DFT results

* PtRhCoNb (space group Pmmm): r2SCAN quadrupole coupling size (Co) 9.94 MHz, highest NQR line (Co) 2.08 MHz, field gradient Vzz (Rh) 2.40 ×10²¹ V/m², field gradient's asymmetry (Rh) 0.84